formula	system	theory	remark	segregation energy from its most stable site in bulk Mo (negative if bound) (mean per solute atom) [eV]
O at the asymmetric 35.4° grain boundary (1 -4 1)/(-11 -4 5) (Σ27) in bcc Mo	putative ground state, 1.58 solutes/nm²	r2SCAN meta-GGA	not checked against measurements; the solute changed the boundary's structure	-2.63